| crystal | space group | system | functional | remark | result |
|---|---|---|---|---|---|
| Ti2NbRh3 | #123 | - | hybrid DFT (HSE06) | - | calculated VBM–CBM gap 0.00 eV |
| NbMoS3Se | Pm | sheet, 4 layers | DFT (LDA) | doubtful | electron work function 6.10 eV |
| Ti5Te4 | #87 | - | HISS | - | average DOS within approximately ±0.2 eV of the Fermi level 0.509 states/eV per atom |
| γ-Ag2WO4 | #227 | - | DFT (r2SCAN) | - | average volume per atom 14.6 Å³/atom |